DFT results

Q: What does HSE06 give for a sheet of CoBr2 [P-3m1] (1 layer)?
A: The E<sub>vac</sub> − E<sub>VBM</sub> is 7.4 eV.

Task: estimate the HSE12s result for a (010) slab of orthorhombic MnPt<sub>3</sub>Cu [Cmcm] (9.2-Å-thick slab) (remark: not the ground state).
Answer: DOS near E<sub>F</sub> (about ±0.2 eV) 0.299 states/eV per atom, spin polarization near E<sub>F</sub> -29.04 % and highest spin moment of any atom 4.441 Bohr magnetons

Q: What does r2SCAN give for a Ru dopant on a Fe site in tetragonal Ti<sub>2</sub>MnFePt<sub>2</sub>Al<sub>2</sub> [P-4m2] (sublattice concentration 1/4)?
A: The DOS near E<sub>F</sub> (about ±0.4 eV) is 0.243 states/eV per atom, the spin polarization near E<sub>F</sub> is 34.07 %, the total magnetic moment per cell is 4.001 Bohr magnetons and the highest spin moment of any atom is 1.953 Bohr magnetons.

Q: What does optB88-vdW give for an Al dopant on a Hg site (site 2 of 2) in trigonal MgHg<sub>2</sub>Zn<sub>3</sub>Te<sub>6</sub> [P3m1] (sublattice concentration 1/8)?
A: The calculated gap between the highest occupied and lowest unoccupied levels is 0.000 eV.